Simulation summary

Calculations on a free-standing 1.55 nm diameter [110] nanowire of Al3Sc in Pm-3m (64 atoms per repeat, as Al48Sc16, 300 K, current along the wire) with r2SCAN (remark: not checked against measurements) yield a ballistic Landauer conductance at μ − E_F = -0.2 eV of 9.45 G₀, a ballistic Landauer conductance at μ − E_F = -0.1 eV of 6.56 G₀, a ballistic Landauer conductance at μ − E_F = +0.1 eV of 8.57 G₀ and a ballistic Landauer conductance at μ − E_F = +0.2 eV of 6.99 G₀.
With RPBE on rescaled r2SCAN geometries, we obtain for a freestanding [110]-oriented nanowire, 0.43 nm in diameter, of TaAs (tantalum monoarsenide) in I4_1md, #109 (longitudinal transport at 300 K, one 4-atom Ta2As2 unit per period) (remark: not checked against measurements) a G_ball of 1.99 G₀, a ballistic conductance per unit cross-sectional area of 1.06 ×10¹⁵ S/m², a ratio of ballistic conductance per cross-sectional area to that of the bulk of 24.3, a (σ/τ)/(σ/τ)_bulk at equal constant τ of 33.9 and a relative contribution of the higher-conductance spin channel to the ballistic conductance of 50 %.
With RPBE on rescaled r2SCAN geometries, we obtain for a freestanding [110]-oriented nanowire, 1.04 nm in diameter, of Au (gold) in Fm-3m, #225 (longitudinal transport at 300 K, 14 atoms per period) (remark: not checked against measurements) a ballistic Landauer conductance at μ − E_F = -0.2 eV of 9.66 G₀, a ballistic Landauer conductance at μ − E_F = -0.1 eV of 10.8 G₀, a ballistic Landauer conductance at μ − E_F = +0.1 eV of 11.6 G₀ and a ballistic Landauer conductance at μ − E_F = +0.2 eV of 12.0 G₀.
Calculations on a free-standing 1.26 nm diameter [100] nanowire of MoSi2 in I4/mmm (30 atoms per repeat, as Mo10Si20, 300 K, current along the wire) with RPBE on rescaled r2SCAN geometries (remark: not checked against measurements) yield a ballistic Landauer conductance at μ − E_F = -0.2 eV of 8.12 G₀, a ballistic Landauer conductance at μ − E_F = -0.1 eV of 7.84 G₀, a ballistic Landauer conductance at μ − E_F = +0.1 eV of 7.00 G₀ and a ballistic Landauer conductance at μ − E_F = +0.2 eV of 6.82 G₀.
Calculations on a freestanding [111]-oriented nanowire, 1.33 nm in diameter, of IrAl in Pm-3m, #221 (longitudinal transport at 300 K, one 54-atom Al27Ir27 unit per period) with r2SCAN (remark: not checked against measurements; magnetic here, unlike the bulk, perhaps spuriously; functionals differ widely on its moments; its moments gain little, and may vanish with more k-points; the k-mesh may miscount a channel) yield a G_ball of 6.98 G₀, a ballistic conductance per unit cross-sectional area of 0.387 ×10¹⁵ S/m², a ratio of ballistic conductance per cross-sectional area to that of the bulk of 1.26, a (σ/τ)/(σ/τ)_bulk at equal constant τ of 0.442 and a relative contribution of the majority spin channel to the total ballistic conductance of 55 %.
Calculations on a freestanding [100]-oriented nanowire, 0.79 nm in diameter, of Ta (elemental tantalum) in Im-3m, #229 (longitudinal transport at 300 K, 9 atoms per period) with PBEsol + non-self-consistent spin-orbit coupling on rescaled r2SCAN geometries (remark: not checked against measurements; functionals differ widely on its moments; its moments gain little, and may vanish with more k-points) yield a ballistic Landauer conductance at μ − E_F = -0.2 eV of 10.5 G₀, a ballistic Landauer conductance at μ − E_F = -0.1 eV of 10.5 G₀, a ballistic Landauer conductance at μ − E_F = +0.1 eV of 7.79 G₀ and a ballistic Landauer conductance at μ − E_F = +0.2 eV of 6.11 G₀.
Calculations on a freestanding [100]-oriented nanowire, 0.48 nm in diameter, of Mo3Si (trimolybdenum silicide) in Pm-3n, #223 (longitudinal transport at 300 K, one 6-atom Mo4Si2 unit per period) with RPBE on rescaled r2SCAN geometries (remark: not checked against measurements) yield a ballistic Landauer conductance at μ − E_F = -0.2 eV of 3.51 G₀, a ballistic Landauer conductance at μ − E_F = -0.1 eV of 0.595 G₀, a ballistic Landauer conductance at μ − E_F = +0.1 eV of 0.587 G₀ and a ballistic Landauer conductance at μ − E_F = +0.2 eV of 2.36 G₀.
Calculations on a freestanding [111]-oriented nanowire, 0.47 nm in diameter, of Ag (metallic silver) in Fm-3m, #225 (longitudinal transport at 300 K, 7 atoms per period) with RPBE on rescaled r2SCAN geometries (remark: not checked against measurements; very sensitive to the Fermi level; run without spin, though it may be magnetic) yield a G_ball of 1.91 G₀, a ballistic conductance per unit cross-sectional area of 0.829 ×10¹⁵ S/m², a ratio of ballistic conductance per cross-sectional area to that of the bulk of 1.00 and a (σ/τ)/(σ/τ)_bulk at equal constant τ of 0.183.
Calculations on a freestanding [100]-oriented nanowire, 0.48 nm in diameter, of RuAl (ruthenium monoaluminide) in Pm-3m, #221 (longitudinal transport at 300 K, one 4-atom Al2Ru2 unit per period) with PBEsol + non-self-consistent spin-orbit coupling on rescaled r2SCAN geometries (remark: not checked against measurements) yield a ballistic Landauer conductance at μ − E_F = -0.2 eV of 4.43 G₀, a ballistic Landauer conductance at μ − E_F = -0.1 eV of 4.15 G₀, a ballistic Landauer conductance at μ − E_F = +0.1 eV of 3.21 G₀ and a ballistic Landauer conductance at μ − E_F = +0.2 eV of 3.00 G₀.
With r2SCAN, we obtain for a freestanding [2-1-10]-oriented nanowire, 0.95 nm in diameter, of MoP (molybdenum monophosphide) in P-6m2, #187 (longitudinal transport at 300 K, one 16-atom Mo8P8 unit per period) (remark: not checked against measurements; magnetic here, unlike the bulk, perhaps spuriously) a G_ball of 4.53 G₀, a ballistic conductance per unit cross-sectional area of 0.493 ×10¹⁵ S/m², a ratio of ballistic conductance per cross-sectional area to that of the bulk of 0.822, a (σ/τ)/(σ/τ)_bulk at equal constant τ of 0.461 and a relative contribution of the majority spin channel to the total ballistic conductance of 45 %.
Calculations on a freestanding [0001]-oriented nanowire, 1.22 nm in diameter, of Ru (elemental ruthenium) in P6_3/mmc, #194 (longitudinal transport at 300 K, 37 atoms per period) with r2SCAN (remark: not checked against measurements; magnetic here, unlike the bulk, perhaps spuriously; functionals differ widely on its moments; the k-mesh may miscount a channel) yield a G_ball of 9.80 G₀, a ballistic conductance per unit cross-sectional area of 0.646 ×10¹⁵ S/m², a ratio of ballistic conductance per cross-sectional area to that of the bulk of 0.385, a (σ/τ)/(σ/τ)_bulk at equal constant τ of 0.105 and a relative contribution of the majority spin channel to the total ballistic conductance of 56 %.
Calculations on a freestanding [10-10]-oriented nanowire, 0.57 nm in diameter, of TaN (tantalum(III) nitride) in P-6m2, #187 (longitudinal transport at 300 K, one 12-atom Ta6N6 unit per period) with RPBE on rescaled r2SCAN geometries (remark: not checked against measurements; run without spin, though it may be magnetic) yield a ballistic Landauer conductance at μ − E_F = -0.2 eV of 1.91 G₀, a ballistic Landauer conductance at μ − E_F = -0.1 eV of 0.666 G₀, a ballistic Landauer conductance at μ − E_F = +0.1 eV of 0.609 G₀ and a ballistic Landauer conductance at μ − E_F = +0.2 eV of 1.62 G₀.
Calculations on a free-standing 1.26 nm diameter [100] nanowire of WSi2 in I4/mmm (30 atoms per repeat, as W10Si20, 300 K, current along the wire) with RPBE on rescaled r2SCAN geometries (remark: not checked against measurements) yield a ballistic Landauer conductance at μ − E_F = -0.2 eV of 7.59 G₀, a ballistic Landauer conductance at μ − E_F = -0.1 eV of 6.66 G₀, a ballistic Landauer conductance at μ − E_F = +0.1 eV of 6.62 G₀ and a ballistic Landauer conductance at μ − E_F = +0.2 eV of 8.08 G₀.
Calculations on a free-standing 0.44 nm diameter [111] nanowire of Ir in Fm-3m (7 atoms per repeat, 300 K, current along the wire) with PBEsol on rescaled r2SCAN geometries (remark: not checked against measurements; another spin state competes) yield a ballistic Landauer conductance at μ − E_F = -0.2 eV of 2.01 G₀, a ballistic Landauer conductance at μ − E_F = -0.1 eV of 1.41 G₀, a ballistic Landauer conductance at μ − E_F = +0.1 eV of 0.681 G₀ and a ballistic Landauer conductance at μ − E_F = +0.2 eV of 0.757 G₀.
With PBEsol on rescaled r2SCAN geometries, we obtain for a freestanding [100]-oriented nanowire, 0.49 nm in diameter, of NbP (niobium monophosphide) in I4_1md, #109 (longitudinal transport at 300 K, one 4-atom Nb2P2 unit per period) (remark: not checked against measurements; gapped, so only thermal carriers conduct and the value is very unsure) a G_ball of 0.273 G₀, a ballistic conductance per unit cross-sectional area of 0.112 ×10¹⁵ S/m², a ratio of ballistic conductance per cross-sectional area to that of the bulk of 1.74 and a (σ/τ)/(σ/τ)_bulk at equal constant τ of 0.491.
Calculations on a freestanding [110]-oriented nanowire, 1.95 nm in diameter, of Pt (platinum) in Fm-3m, #225 (longitudinal transport at 300 K, 55 atoms per period) with PBEsol (remark: not checked against measurements; the k-mesh may miscount a channel) yield a G_ball of 52.6 G₀, a ballistic conductance per unit cross-sectional area of 1.37 ×10¹⁵ S/m², a ratio of ballistic conductance per cross-sectional area to that of the bulk of 0.639 and a (σ/τ)/(σ/τ)_bulk at equal constant τ of 0.418.
With r2SCAN, we obtain for a freestanding [0001]-oriented nanowire, 0.45 nm in diameter, of Pd2Si (dipalladium silicide) in P-62m, #189 (longitudinal transport at 300 K, one 4-atom Pd2Si2 unit per period) (remark: not checked against measurements; partly reconstructed from the ideal cut; another spin state competes) a ballistic Landauer conductance at μ − E_F = -0.2 eV of 0.258 G₀, a ballistic Landauer conductance at μ − E_F = -0.1 eV of 0.0066 G₀, a ballistic Landauer conductance at μ − E_F = +0.1 eV of 0.0126 G₀ and a ballistic Landauer conductance at μ − E_F = +0.2 eV of 0.463 G₀.
With PBEsol on rescaled r2SCAN geometries, we obtain for a freestanding [100]-oriented nanowire, 1.26 nm in diameter, of Mo (molybdenum) in Im-3m, #229 (longitudinal transport at 300 K, 25 atoms per period) (remark: not checked against measurements) a G_ball of 24.3 G₀, a ballistic conductance per unit cross-sectional area of 1.54 ×10¹⁵ S/m², a ratio of ballistic conductance per cross-sectional area to that of the bulk of 1.17 and a (σ/τ)/(σ/τ)_bulk at equal constant τ of 0.755.
Calculations on a freestanding [100]-oriented nanowire, 0.46 nm in diameter, of RhSi (rhodium monosilicide) in P2_13, #198 (longitudinal transport at 300 K, one 6-atom Rh3Si3 unit per period) with PBEsol on rescaled r2SCAN geometries (remark: not checked against measurements; partly reconstructed from the ideal cut) yield a ballistic Landauer conductance at μ − E_F = -0.2 eV of 2.85 G₀, a ballistic Landauer conductance at μ − E_F = -0.1 eV of 2.98 G₀, a ballistic Landauer conductance at μ − E_F = +0.1 eV of 3.02 G₀ and a ballistic Landauer conductance at μ − E_F = +0.2 eV of 3.72 G₀.
Calculations on a freestanding [110]-oriented nanowire, 1.2 nm in diameter, of PtAl in P2_13, #198 (longitudinal transport at 300 K, one 54-atom Al27Pt27 unit per period) with r2SCAN (remark: not checked against measurements) yield a G_ball of 3.32 G₀, a ballistic conductance per unit cross-sectional area of 0.227 ×10¹⁵ S/m², a ratio of ballistic conductance per cross-sectional area to that of the bulk of 1.16 and a (σ/τ)/(σ/τ)_bulk at equal constant τ of 0.432.
Calculations on a freestanding [100]-oriented nanowire, 0.85 nm in diameter, of TiAl (titanium monoaluminide) in P4/mmm, #123 (indices of the four-atom cell, 14 atoms per repeat, as Al7Ti7, 300 K, current along the wire) with PBEsol on rescaled r2SCAN geometries (remark: not checked against measurements; very sensitive to the Fermi level) yield a G_ball of 1.44 G₀, a ballistic conductance per unit cross-sectional area of 0.199 ×10¹⁵ S/m², a ratio of ballistic conductance per cross-sectional area to that of the bulk of 0.222, a (σ/τ)/(σ/τ)_bulk at equal constant τ of 0.104 and a relative contribution of the majority spin channel to the total ballistic conductance of 60 %.
With r2SCAN, we obtain for a freestanding [111]-oriented nanowire, 1.27 nm in diameter, of Al (aluminium) in Fm-3m, #225 (longitudinal transport at 300 K, 55 atoms per period) (remark: not checked against measurements) a ballistic Landauer conductance at μ − E_F = -0.2 eV of 9.34 G₀, a ballistic Landauer conductance at μ − E_F = -0.1 eV of 10.5 G₀, a ballistic Landauer conductance at μ − E_F = +0.1 eV of 12.4 G₀ and a ballistic Landauer conductance at μ − E_F = +0.2 eV of 13.4 G₀.
With PBEsol on rescaled r2SCAN geometries, we obtain for a free-standing 1 nm diameter [001] nanowire of TiSi2 in Fddd (with a the shortest axis and c the longest, 48 atoms per repeat, as Ti16Si32, 300 K, current along the wire) (remark: not checked against measurements; partly reconstructed from the ideal cut; functionals differ widely on its moments; the k-mesh may miscount a channel) a G_ball of 1.65 G₀, a ballistic conductance per unit cross-sectional area of 0.164 ×10¹⁵ S/m², a ratio of ballistic conductance per cross-sectional area to that of the bulk of 0.305, a (σ/τ)/(σ/τ)_bulk at equal constant τ of 0.0563 and a relative contribution of the majority spin channel to the total ballistic conductance of 45 %.
With RPBE on rescaled r2SCAN geometries, we obtain for a free-standing 1.06 nm diameter [100] nanowire of Nb in Im-3m (16 atoms per repeat, 300 K, current along the wire) (remark: not checked against measurements; the k-mesh may miscount a channel; run without spin, though it may be magnetic) a ballistic Landauer conductance at μ − E_F = -0.2 eV of 11.0 G₀, a ballistic Landauer conductance at μ − E_F = -0.1 eV of 10.1 G₀, a ballistic Landauer conductance at μ − E_F = +0.1 eV of 13.2 G₀ and a ballistic Landauer conductance at μ − E_F = +0.2 eV of 17.5 G₀.